| crystal | space group | functional | alloy formation enthalpy from the P63mc parent compounds ZnO and CdO [meV per atom] |
|---|---|---|---|
| trigonal ZnCd₅O₆ | P31m | r²SCAN+SOC | 5.965 |
| ZnCdO2 | Cm | r²SCAN+SOC | 6.374 |